{"formula": "Mn2CoO6", "sg": "C2/m", "case": "sheet, 2 layers", "xc": "HSEsol", "remark": "not the ground state", "magnetic moment [μB per atom]": 0.78}